Calculated properties

Ce1 Na5 S4 in #71 / r2SCAN+rVV10 / a-axis hole mass m<sub>h</sub>,a 28 m_e
Cs2Tl3Cl5 in C2/m / r2SCAN+rVV10 / hole effective mass at 6 degrees from the direction perpendicular to the bc plane 1.4 m_e / hole effective mass along b 6.8 m_e / effective mass of holes at 6° to the c-axis 11 m_e
Ge1 Rh1 Se1 in #4 / DFT (r2SCAN) / hole effective mass at 10 degrees from the direction perpendicular to the bc plane 0.31 m_e / hole effective mass along b 0.85 m_e / effective mass of holes at 10° to the c-axis 1.3 m_e
CuAl2Se3I in Cm / r2SCAN+rVV10 / hole effective mass along b 0.49 m_e / effective mass of holes at 11° to the c-axis 2.3 m_e / hole effective mass at 11 degrees from the direction perpendicular to the bc plane 9.7 m_e
Hf1 O6 Ta1 V1 in #102 / r2SCAN+U / ab-plane hole mass 12 m_e / hole effective mass along the c axis 29 m_e
As1 In1 O3 in #160 / DFT (r2SCAN) / ab-plane hole mass 2.2 m_e / hole effective mass along the c axis 4.6 m_e
BaMn2AsP in I4mm / DFT (r2SCAN) / ab-plane hole mass 1.7 m_e / hole effective mass along the c axis 0.61 m_e
S6 Sc2 Te1 Tl2 in #12 / r2SCAN+rVV10 / effective mass of holes at 4° to the c-axis 0.40 m_e / hole effective mass along b 1.7 m_e / hole effective mass at 4 degrees from the direction perpendicular to the bc plane 1.8 m_e
F6 Lu1 Ni1 in #12 / r2SCAN+U / hole effective mass along b 0.87 m_e / hole effective mass along the c axis 1.1 m_e
sodium monouranate in #65 / DFT (r2SCAN) / hole effective mass along the c axis 3.6 m_e / hole effective mass along b 4.9 m_e / a-axis hole mass m<sub>h</sub>,a 13 m_e
Be8 K6 O11 in #2 / DFT (r2SCAN) / hole mass m<sub>h</sub> at 11 degrees from [1−11] 7.5 m_e / hole mass m<sub>h</sub> at 11 degrees from [111] 16 m_e
La1 Li2 O2 Pr1 Se2 in #99 / DFT (r2SCAN) / ab-plane hole mass 0.72 m_e / hole effective mass along the c axis 1.7 m_e
Bi1 Ho2 Te6 Tl3 in #12 / r2SCAN+rVV10 / effective mass of holes at 5° to the c-axis 0.21 m_e / hole effective mass at 5 degrees from the direction perpendicular to the bc plane 0.33 m_e / hole effective mass along b 0.38 m_e
Mg1 Na2 S2 in #72 / DFT (r2SCAN) / hole effective mass along the c axis 1.1 m_e / hole effective mass along b 3.9 m_e / a-axis hole mass m<sub>h</sub>,a 4.1 m_e
Al3 Ca3 N5 in #2 / DFT (r2SCAN) / hole mass m<sub>h</sub> at 6 degrees from [1−10] 1.3 m_e / effective mass of holes at 13° to the c-axis 3.6 m_e / hole mass m<sub>h</sub> at 19 degrees from [111] 7.2 m_e
Cl4 Hg1 Sn1 Tl2 in #12 / r2SCAN+rVV10 / hole effective mass along b 0.37 m_e / hole mass m<sub>h</sub> at 6 degrees from [10−1] 0.52 m_e / effective hole mass along a direction tilted 22° from the normal to the a–b plane 0.96 m_e
Ge1 S5 Sr2 Zr1 in #36 / DFT (r2SCAN) / hole effective mass along the c axis 0.55 m_e / a-axis hole mass m<sub>h</sub>,a 1.3 m_e / hole effective mass along b 1.9 m_e
Bi1 K3 O9 Ta2 in #164 / DFT (r2SCAN) / ab-plane hole mass 2.0 m_e / hole effective mass along the c axis 2.0 m_e
Cr1 F6 In1 in #12 / r2SCAN+U+rVV10 / m*<sub>h</sub> (∥ [10−1]) 5.8 m_e / m*<sub>h</sub> (∥ [101]) 9.6 m_e
Mg1 O8 V3 in #15 / r2SCAN+U / a-axis hole mass m<sub>h</sub>,a 3.3 m_e / hole effective mass along b 3.8 m_e
potassium hexaiodotechnetate(IV) in #14 / r2SCAN+rVV10 / effective hole mass along a direction tilted 6° from the normal to the a–b plane 2.5 m_e / hole band mass in a direction inclined at 6° to [100] 3.5 m_e / hole effective mass along b 3.9 m_e
C<sub>13</sub>H<sub>18</sub>N<sub>8</sub> in #2 / r2SCAN+rVV10 / hole mass m<sub>h</sub> at 4 degrees from [111] 4.7 m_e / hole band mass in a direction inclined at 19° to [100] 8.3 m_e / hole mass m<sub>h</sub> at 3 degrees from [01−1] 38 m_e
Na3Pu2SbSe6 in C2/m / r2SCAN+rVV10 / hole mass m<sub>h</sub> at 15 degrees from [10−1] 2.6 m_e / hole effective mass along b 3.6 m_e / hole mass m<sub>h</sub> at 16 degrees from [101] 7.7 m_e
aluminum oxide in #11 / DFT (r2SCAN) / hole effective mass along b 6.6 m_e / hole band mass in a direction inclined at 20° to [100] 45 m_e
I2 La1 Se2 in #2 / r2SCAN+rVV10 / hole band mass in a direction inclined at 5° to [100] 2.2 m_e / hole mass m<sub>h</sub> at 14 degrees from [1−11] 4.3 m_e / effective hole mass along a direction tilted 23° from the normal to the a–b plane 6.5 m_e
samarium arsenate in #141 / DFT (r2SCAN) / ab-plane hole mass 2.5 m_e / hole effective mass along the c axis 5.7 m_e
C<sub>4</sub>H<sub>7</sub>N<sub>5</sub>O<sub>2</sub> in #14 / r2SCAN+rVV10 / hole effective mass at 7 degrees from the direction perpendicular to the bc plane 4.1 m_e / hole effective mass along b 9.1 m_e / effective mass of holes at 7° to the c-axis 28 m_e
Cl1 Cs3 F6 in #71 / DFT (r2SCAN) / a-axis hole mass m<sub>h</sub>,a 7.2 m_e / hole effective mass along the c axis 36 m_e / hole effective mass along b 41 m_e
C<sub>8</sub>H<sub>13</sub>ClN<sub>4</sub>O<sub>3</sub> in #5 / r2SCAN+rVV10 / effective mass of holes at 10° to the c-axis 19 m_e / hole effective mass at 10 degrees from the direction perpendicular to the bc plane 26 m_e
Ni(HSeO<sub>3</sub>)<sub>2</sub>·4H<sub>2</sub>O in #15 / r2SCAN+U+rVV10 / effective mass of holes at 8° to the c-axis 6.3 m_e / hole effective mass at 8 degrees from the direction perpendicular to the bc plane 16 m_e / hole effective mass along b 37 m_e
AgVBr4 in C2/c / r2SCAN+U+rVV10 / hole effective mass along b 1.5 m_e / effective hole mass along a direction tilted 4° from the normal to the a–b plane 2.6 m_e / hole band mass in a direction inclined at 4° to [100] 3.5 m_e
C<sub>4</sub>H<sub>16</sub>Cl<sub>6</sub>N<sub>2</sub>Sn in #58 / r2SCAN+rVV10 / hole effective mass along the c axis 0.93 m_e / a-axis hole mass m<sub>h</sub>,a 47 m_e